DFT results

monoclinic hafnium(IV) oxide [P2$_1$/c], Ta$_{\mathrm{Hf}}$ defect, in its lowest form at each charge by r2SCAN (remark: not checked against measurements) => relaxation volume in charge state 0 -1.2 Å^3